First-principles data

Crystal & Space group & Case & Functional & Result \\
\hline
In₂GeCl₂Br₂ & Immm & - & rVV10 & volume 30.2 Å³/atom \\
CaZnP & C2/m & +3% uniaxial strain along [010] & r2SCAN meta-GGA & lowest optical phonon at the zone centre (negative if imaginary) 120.6 cm⁻¹ \\